Simulation summary

| crystal | symmetry | system | functional | remark | result |
|---|---|---|---|---|---|
| orthorhombic ordered AgTe0.5S0.5 | Cmc21 | CB electrons | HSE06 + SOC | - | Seebeck coefficient (1e+18 cm⁻³ doping, 300 K) -30 μV K⁻¹; Seebeck coefficient (1e+19 cm⁻³ doping, 300 K) -36 μV K⁻¹; Seebeck coefficient (1e+20 cm⁻³ doping, 300 K) -61 μV K⁻¹; Seebeck coefficient (1e+21 cm⁻³ doping, 300 K) -23 μV K⁻¹ |
| tetragonal AuCuGa2S4 | I-4 | CB electrons | r2SCAN + SOC | The undoped crystal's own electrons and holes change the coefficient by 10 μV/K or more up to 10¹⁸ per cm³ at 900 K, and the second set's often at heavier doping and lower temperature too. Those values hang on the gap, and on giving electrons and holes the same relaxation time. r2SCAN usually makes a gap too narrow. HSE06 gives these bands a gap of 1.59 eV | Seebeck coefficient (1e+18 cm⁻³ doping, 300 K) -242 μV K⁻¹; Seebeck coefficient (1e+19 cm⁻³ doping, 300 K) -89 μV K⁻¹; Seebeck coefficient (1e+20 cm⁻³ doping, 300 K) -26 μV K⁻¹ |